Compound & Space group & Case & Theory & Remark & ²⁹Si isotropic hyperfine coupling constant [MHz] & Anisotropic HF interaction constant b for ²⁹Si (defined by A∥ = a + 2b) [MHz] \\
\hline
4H-silicon carbide & #186 & mercury substitutional on silicon (HgSi), 4H polytype, charge -1, spin 1/2, on the hexagonal site of Si, about C1 symmetry, nucleus: Si with 4 C at 1.85 to 1.89 Å, 1.85 Å from the atom with the most spin & HSE & rough, as it's sensitive to the k-mesh; the isotropic part lacks core polarization & 27.1 & -0.90 \\